Simulation summary

GGA-PBE gives Hg2PbP2 (P-4m2) (at 1.5 GPa) a density of states within about 0.2 eV of the Fermi energy of 0.462 states/eV per atom.

optB88-vdW gives SiSn (Pm-3m) a cell volume per atom of 23.0 Å³ per atom.

r²SCAN gives Mn4Se3Te (Pmm2, #25) a reciprocal of the direction-averaged inverse hole effective mass of 0.242 m_0 and a largest single-site spin moment (m_max) of 4.286 Bohr magnetons.

PBE+D3 predicts that BiO4Sb (Cmmm, #65) (+0.8% uniaxial strain along [001]) has a calculated bandgap energy of 0.49 eV.

GGA-PBE predicts that FeMnNiPt (Pmmm, #47) has a cell volume per atom of 13.1 Å³ per atom.

GGA-PBE gives GaSbTl6 (P-6m2, #187) a mass per unit volume of 9.652 g/cm³, a ⟨d_NN⟩ of 3.326 Å, a lattice parameter a of 7.325 Å, a c-axis length of 5.249 Å and a ⟨d⟩ from the Tl site to its 12 NNs of 3.525 Å.

GW (G0W0@LDA) predicts that HfSSe (P3m1, #156) has a calculated lowest direct band-gap energy E_dir of 2.250 eV.

HSE06@PBE gives a free-standing 2D crystal of MoS5SeW2 a calculated lowest direct band-gap energy E_dir of 2.290 eV.

MACE-MPA-0 (machine-learned potential) gives BaO6SrTi2 (Cm, #8) (-0.8% biaxial strain in the (010) plane) a cell volume per atom of 12.7 Å³ per atom.

GGA-PBE gives CdHgTe2 (R3m, #160) a C44 of 11.28 GPa, a Poisson's ratio from the Hill-averaged bulk and shear moduli of 0.333, a speed of sound (longitudinal, polycrystalline) of 2.841 km s⁻¹, a transverse acoustic velocity v_T in polycrystalline form of 1.421 km s⁻¹ and a Debye temperature from elastic wave velocities of 142.9 K.

GGA-PBE gives AlN2Sc (R-3m, #166) a softest optical mode frequency at q = 0 (negative if unstable) of 205.6 cm⁻¹ and a mean electronic dielectric constant ε_∞ of 7.980.

DFT-LDA gives ReS7TeW3 (P3m1, #156) a density of states within about 0.4 eV of the Fermi energy of 0.158 states/eV per atom.